FeAl6Ge2 (P31m), Si substituting for Ge, 1 in 12; HSE; energy of substitution: -0.02 eV
Pd₆ZnBi (P4/mmm, No. 123), lead dopant on a bismuth site, 1 in 4; HSE; energy of substitution: 0.14 eV
Pd, substitutional rhenium dopant, 1 in 27; r²SCAN; energy of substitution: -0.10 eV
Mg₂Pb₃S₅ (C2/m, No. 12), bismuth dopant on a magnesium site, 1 in 6; r2SCAN+rVV10; energy of substitution: 3.02 eV